1. monoclinic GaLuO3(001) [C2/m, monoclinic], film 6.0 angstroms in thickness: PBE+D3(BJ) IP 6.42 eV
2. trigonal In2SeS [P-3m1, trigonal], nanosheet, 1-layer: GGA-PBE (remark: doubtful) IP 6.42 eV
3. TiO2-II(010) [Pbcn, orthorhombic], film 8.2 angstroms in thickness: GGA-PBE IP 7.11 eV [measured: TiO2 (phase not stated): ionisation energy = 7.3 eV]
4. O'3-NiNaO2(100), film 10.1 angstroms in thickness: optB88-vdW IP 5.41 eV
5. tetragonal GeSe2(110) [I-42d, tetragonal], film 12.8 angstroms in thickness: GGA-PBE IP 6.12 eV
6. monoclinic VTaO5(010) [P21/m, monoclinic], film 7.4 angstroms in thickness: HSE IP 7.68 eV
7. YN, (001) film, about 12 Å thick, with Lu for the outermost Y: GGA-PBE IP 3.57 eV
8. trigonal Si2GeSn(11-20) [P3m1, trigonal], H-passivated thin film, t = 6.2 Å: PW91 IP 5.09 eV
9. LaAuO2 [R-3m], (11-20) surface, 7.8 Å film: PBEsol+D3 IP 4.01 eV
10. tetragonal AlGa2P2Sb(100) [I-4m2, tetragonal], film 8.1 angstroms in thickness: HSE06@PBE IP 5.10 eV
11. α-cristobalite GeO2 [P41212], (100) surface, 5.0 Å film: PBE0@PBE IP 10.19 eV
12. rhombohedral Ni2Y2SiTe(11-20) [R3m, rhombohedral], film 4.3 angstroms in thickness: GGA-PBE IP 2.47 eV
13. monoclinic AlSc2N3(001) [C2/m, monoclinic], film 17.7 angstroms in thickness: r²SCAN IP 3.66 eV
14. tetragonal GeSiO4(110) [I41md, tetragonal], film 6.5 angstroms in thickness: DFT-LDA IP 8.80 eV
15. tetragonal GaIn2P3(100) [I-4m2, tetragonal], film 6.1 angstroms in thickness: WC IP 5.05 eV
16. CaGa2P2 [P63/mmc], (11-20) surface, 7.7 Å film: GGA-PBE IP 3.67 eV
17. gamma-CuBr(110), film 4.0 angstroms in thickness: GGA-PBEsol IP 4.66 eV
18. rhombohedral GaP(0001) [R-3m, rhombohedral], film 6.3 angstroms in thickness: GGA-PBE IP 4.62 eV [measured: GaP (F-43m): ionisation energy = 6 eV (approximate)]
19. hexagonal Na3Cl2Br(11-20) [P-6m2, hexagonal], film 6.0 angstroms in thickness: HSE IP 7.09 eV
20. orthorhombic WTiO5(100) [Pmn21, orthorhombic], film 3.8 angstroms in thickness: DFT-LDA IP 7.12 eV
21. monoclinic SiO2(010) [Cc, monoclinic], film 8.8 angstroms in thickness: PBE0@PBE IP 8.36 eV [measured: SiO2 (amorphous): ionisation energy = 9.4 eV]
22. hexagonal-diamond Ge(10-10), H-passivated thin film, t = 3.5 Å: DFT-LDA IP 4.46 eV
23. trigonal MgGeN2(11-20) [P3m1, trigonal], film 8.0 angstroms in thickness: GGA-PBEsol IP 4.95 eV
24. ZnCdO2, (11-20) thin film, ~8 Å thick, indexed on the ordered crystal's axes, outermost Cd replaced by Sn: DFT-LDA IP 5.63 eV